{"formula": "gamma-MoNi3", "case": "top-surface normal (011), J in the surface plane, J ⊥ [100], single crystal, p = 0, b > a setting", "xc": "r²SCAN + a Boltzmann size-effect model", "remark": "not checked against measurements; its bulk resistivity comes from a calculation that missed its lab check", "film resistivity ρ at t = 5 nm, T = 295 K [micro-ohm cm]": 49.2, "film resistivity ρ at t = 10 nm, T = 295 K [micro-ohm cm]": 40.2, "film resistivity ρ at t = 20 nm, T = 295 K [micro-ohm cm]": 35.4}
{"formula": "orthorhombic V3PN", "sg": "Cmcm", "case": "r2SCAN-relaxed structure, a < c < b", "xc": "HSE06 + Boltzmann transport with a constant mean free path", "remark": "the same calculation in r2SCAN missed its lab check", "ordinary Hall coefficient for B ∥ a and ω_cτ ≪ 1 at 295 K (R_H < 0 for electrons) [×10⁻¹⁰ m³/C]": -1.88, "ordinary Hall coefficient for B ∥ b and ω_cτ ≪ 1 at 295 K (R_H < 0 for electrons) [×10⁻¹⁰ m³/C]": -4.03, "ordinary part of the weak-field Hall coefficient at 295 K for H//c (R_H < 0 if electron-like) [×10⁻¹⁰ m³/C]": -4.49, "directionally averaged low-field Hall coefficient R_0 at T = 295 K [×10⁻¹⁰ m³/C]": -3.46}
{"formula": "w-CuI with a 180° domain wall on (11-20)", "case": "armchair IDB", "xc": "HSE06 on r²SCAN+rVV10 geometries", "remark": "not checked against measurements; small changes of the gap are unreliable", "computed VBM–CBM gap (of a single domain, on the supercell's k-mesh) [eV]": 2.63, "computed VBM–CBM gap (with the walls, on the supercell's k-mesh) [eV]": 2.58, "valence-band offset relative to a single domain [eV]": -0.04, "conduction band edge energy referenced to the single-domain conduction band edge [eV]": -0.10}
{"formula": "aqueous cleavage of the Si-O bond of SiF3-OSiH3 (a cluster model of SiO2) by water (helped by NH4⁺)", "case": "with 3 extra explicit water molecules and 1 M etchant, via an associative route", "xc": "r²SCAN-D4/SMD//B3LYP-D4", "remark": "this method missed its lab check", "free energy of adduct intermediate IM3 with respect to the isolated reactants at 25 °C [kJ mol⁻¹]": 27.3, "relative Gibbs energy of TS4 (Si-O bond breaking, 25 °C, separated reactants set to zero) [kJ mol⁻¹]": 36.6, "relative Gibbs energy of the post-reaction complex (25 °C, separated reactants as zero) [kJ mol⁻¹]": 25.2}